Simulation summary

Calculations on VTaMoRu in P4mm with DFT-r2SCAN yield an ab-plane ρ × λ of 16.27 10⁻¹⁶ Ω m² and a ρ_0 × λ (∥ c) of 14.99 10⁻¹⁶ Ω m².